Calculated properties

1. trigonal IrPd2Te6(10-10) surface [P-31m, no. 162], film 6.2 angstroms in thickness: DFT-r2SCAN E_vac − EF 5.0 eV
2. orthorhombic YMoO3(100) surface [Pnma, no. 62], film 8.8 angstroms in thickness: DFT-PBEsol (remark: not the ground state; doubtful: the cells may be in different spin or electronic states, so their differences needn't come from the stated change) net magnetization 0.0 μB/atom
3. orthorhombic disodium peroxide (NaO) [Immm, no. 71]: DFT-PBEsol computed band-gap energy 1.9 eV
4. beta-PbO2 [P42/mnm], (110) surface, 14.1 Å film: DFT-r2SCAN IP 7.8 eV
5. VNi2Al [Fm-3m], (110) surface, 4.1 Å film: DFT (LDA) E_vac − EF 4.9 eV
6. Cd3Hg3S5Se [P1]: DFT-r2SCAN a 4.211 Å, b 8.415 Å, c 9.377 Å
7. V3Ru3Ga2 [R3m], (11-20) surface, 4.2 Å film: DFT-PBEsol average DOS within approximately ±0.2 eV of the Fermi level 0.892 states/eV per atom
8. rhombohedral LaNiCuGa(11-20) surface [R3m, no. 160], film 6.3 angstroms in thickness: MS-B86bl (remark: doubtful: it includes the strain energy of another functional's geometry) surface energy σ 1.2 J m⁻²
9. Fe7Co5PdNi [P4mm], Ru substituting for Co (site 3 of 5), 20% Ru: DFT-PBEsol a 2.678 Å, c 22.35 Å, avg. dopant–NN distance (8 neighbors) 2.562 Å, change in cell volume per atom 1.178 %
10. Sr2AgCuO4 [P4/mmm]: SevenNet-0 (machine-learned potential) elastic tensor component C44 29.31 GPa, Poisson's ratio from the Hill-averaged bulk and shear moduli 0.282, polycrystalline longitudinal sound velocity 4.984 km s⁻¹, S-wave velocity of the polycrystalline material 2.746 km s⁻¹, θD from the mean sound velocity 373.7 K
11. trigonal BeCdSSe(11-20) surface [P3m1, no. 156], film 5.7 angstroms in thickness: DFT-r2SCAN IP 6.0 eV
12. monoclinic Ti2W2C3(001) surface [C2/m, no. 12], film 10.3 angstroms in thickness: MACE-MPA-0 (machine-learned potential) surface energy σ 2.8 J m⁻²